We ran r²SCAN+rVV10 on SiTe (space group Cmc2_1) and found that its mean atomic volume is 28.7 Å^3/atom.
We ran r²SCAN on the (010) surface of Ti3ZnN (space group Cmcm) (remark: on (010), nearest to Ti) and found that its r²SCAN barrier height E_b for dissociative chemisorption of gaseous H2 is 0.03 eV.